crystal	symmetry	system	theory	remark	result
lanthanum chromite	Pnma, no. 62	temperature: 600	HSE06	without scattering by spins	lattice thermal conductivity along the most conductive direction at 600 K from the Boltzmann transport equation with HSE06 3.71 W/(m K); isotropic average of κ_l at 600 K in the absence of isotopic disorder (HSE06 Boltzmann transport calculation) 3.48 W/(m K); a-axis lattice thermal conductivity at 600 K (BTE, HSE06) 3.54 W/(m K); BTE-calculated LTC along the b axis at 600 K using HSE06 3.17 W/(m K); HSE06 lattice thermal conductivity κ_lat in the c direction at 600 K from the phonon Boltzmann equation 3.71 W/(m K)
andalusite (Al₂SiO₅)	-	temperature: 600	HSE06	-	lattice thermal conductivity along the most conductive direction at 600 K from the Boltzmann transport equation with HSE06 6.64 W/(m K); isotropic average of κ_l at 600 K in the absence of isotopic disorder (HSE06 Boltzmann transport calculation) 5.29 W/(m K); four-phonon scattering rate normalized to the total rate for heat-carrying phonons at 600 K (BTE at the HSE06 level) 11.9 %; phonon mean free path at 50% cumulative lattice thermal conductivity at 600 K (BTE, HSE06) 17.6 nm; a-axis lattice thermal conductivity at 600 K (BTE, HSE06) 3.68 W/(m K); BTE-calculated LTC along the b axis at 600 K using HSE06 5.50 W/(m K)